HSE06 + SOC predicts that In0.125Al0.5625Ga0.3125N/GaN on In0.1875Ga0.8125N(0001) has an electron barrier from the first layer into the second of -0.309 eV, a calculated first layer's gap of 3.51 eV and a calculated second layer's gap of 2.93 eV.
r²SCAN+rVV10 with HSE06 band edges gives Pnma La2TiO5(100) on I-42d CuInS2(110), fit 2 a valence offset (film less substrate) of -2.18 eV and a conduction offset (film less substrate) of 1.73 eV.
r2SCAN meta-GGA predicts that Ca3Cr on amorphous HfO2 (remark: a learned potential made the glass) has a work function of the parted electrode of 2.91 eV.
r²SCAN+rVV10 predicts that monoclinic HfTe3(001) deposited on cubic Rh(111) has a work of separation of 1.79 J/m², a shortest distance across of 2.57 Å and a contact potential of -0.188 eV.
r²SCAN+rVV10 with HSE06 band edges predicts that cubic YB6(110) on top of cubic Bi4Si3O12(110) (remark: this method failed a lab check: a barrier's change between two metals on one substrate) has an electron barrier of 2.07 eV and a hole barrier of 2.76 eV.
r²SCAN+rVV10 with HSE06 band edges gives tetragonal Bi2O2Se(101)/orthorhombic InS(010) a valence offset (film less substrate) of 1.47 eV and a conduction offset (film less substrate) of 0.532 eV.
r²SCAN+rVV10 predicts that Cr(110) on SrO-ended SrTiO3(001) (cubic perovskite structure) has a spacing of 2.34 Å.
r²SCAN+rVV10 predicts that cubic CuI(111)A deposited on rhombohedral Zn2SiO4(21-31) has a work of separation of 0.611 J/m², a shortest distance across of 1.92 Å and an interface dipole of -0.245 eV.
r²SCAN+rVV10 gives 1L-WSi2N4 contacted by Cu(100) a unrelaxed work of separation of 0.495 J/m², a spacing of 2.88 Å, a work function of the contact of 4.60 eV and a change of vacuum level on adding the sheet of -1.05 eV.
r²SCAN+rVV10 with HSE06 band edges gives R-3c AlF3(0001) on P212121 As2O5(101) a valence offset (film less substrate) of -2.28 eV and a conduction offset (film less substrate) of 4.68 eV.
r²SCAN+rVV10 predicts that tetragonal Mo3B2(100) deposited on monoclinic BiO2(11-1) has a shortest distance across of 1.74 Å and an interface dipole of -1.29 eV.
r²SCAN+rVV10 gives cubic Pt(110) deposited on hexagonal Li3N(10-10) a shortest distance across of 2.14 Å and an interface dipole of 3.64 eV.
r²SCAN+rVV10 with HSE06 band edges predicts that Fm-3m Mg2Ge(110) on P63/mmc MoTe2(0001), fit 2 has a valence offset (film less substrate) of 0.967 eV and a conduction offset (film less substrate) of 0.180 eV.
HSE06 + SOC predicts that the junction between ZnO and MgxZn1−xO (x = 0.375) (substrate: Mg0.375Zn0.625O(0001)) has an electron barrier from the first layer into the second of 0.503 eV, a calculated first layer's gap of 2.47 eV and a calculated second layer's gap of 3.34 eV.
r²SCAN+rVV10 with HSE06 band edges predicts that tetragonal CaZnF4(001)/cubic ZrO2(110) has a valence offset (film less substrate) of -3.15 eV and a conduction offset (film less substrate) of -0.324 eV.
r²SCAN+rVV10 gives hexagonal MgB2(10-10) deposited on cubic ThO2(111), fit 2 (remark: this method failed a lab check: work of separation) a work of separation of 1.90 J/m².
r²SCAN+rVV10 predicts that trigonal ZrSe2(0001) deposited on rhombohedral CaGa2As2(10-14) has a work of separation of 0.548 J/m², a shortest distance across of 2.75 Å and an interface dipole of 1.45 eV.
r²SCAN+rVV10 predicts that cubic CaF2(110) deposited on cubic HoAuSn(110) has a work of separation of 0.984 J/m², a shortest distance across of 2.15 Å and an interface dipole of -1.77 eV.
r²SCAN+rVV10 predicts that hexagonal LaCu2(10-10) deposited on tetragonal BaTiO3(210), fit 2 has a shortest distance across of 2.44 Å and an interface dipole of -0.268 eV.
r2SCAN meta-GGA gives O10P2Sn5 (P-1, #2) a calculated band gap of 3.0 eV.
r2SCAN meta-GGA gives the (110) ordered Hf0.5Ti0.5N surface (P4/mmm, #123) a surface energy of 1.6 J/m2.
HSE06 + SOC predicts that the junction between GaN and InxGa1−xN (x = 0.125) (substrate: ZnO(0001)) (remark: this method failed a lab check: barrier for holes) has a hole barrier from the first layer into the second of -0.0589 eV.
r²SCAN+rVV10 with HSE06 band edges predicts that a vertical MoxW1−xTe2 (x = 0.75)/HfSe2 heterostructure of monolayers (remark: this method failed a lab check: barrier for holes) has a hole barrier from the lower sheet into the upper of -0.797 eV.
r²SCAN+rVV10 gives monoclinic Cu2GeSe3(010) deposited on orthorhombic YScO3(100) a work of separation of 1.14 J/m², a shortest distance across of 1.84 Å and an interface dipole of 1.58 eV.
HSE06 + SOC gives Zn0.3125Cd0.6875Se/Cd0.3125Mg0.6875Se on Zn0.25Cd0.75Se(001) an electron barrier from the first layer into the second of 0.628 eV, a hole barrier from the first layer into the second of 0.517 eV, a calculated first layer's gap of 1.56 eV and a calculated second layer's gap of 2.70 eV.
r²SCAN+rVV10 with HSE06 band edges predicts that monoclinic Ba2TiO4(010)/orthorhombic MgB7(001) has a valence offset (film less substrate) of -2.63 eV and a conduction offset (film less substrate) of 0.981 eV.
r2SCAN meta-GGA predicts that GaAs(110) with a HfN overlayer has an interface energy of 1.24 J/m².
r²SCAN+rVV10 with HSE06 band edges gives trigonal MgBr2(0001)/rhombohedral NaHoS2(0001) (remark: 4f levels left out) a valence offset (film less substrate) of -4.02 eV and a conduction offset (film less substrate) of -1.67 eV.
r²SCAN+rVV10 with HSE06 band edges predicts that rhombohedral LiRhO2(10-14)/tetragonal InGaAs2(001) [zincblende (100)] has a valence offset (film less substrate) of -1.32 eV and a conduction offset (film less substrate) of 1.50 eV.
r²SCAN+rVV10 predicts that tetragonal TiAl(110) deposited on cubic CuI(110) (remark: this method failed a lab check: work of separation) has a work of separation of 1.36 J/m².
r²SCAN+rVV10 gives hexagonal ThIr5(10-10) deposited on cubic GaAs(110) a shortest distance across of 2.40 Å and an interface dipole of -1.14 eV.
r²SCAN+rVV10 gives bilayer CrP2S7 (remark: this method failed a lab check: work of separation) a work of separation of 0.160 J/m².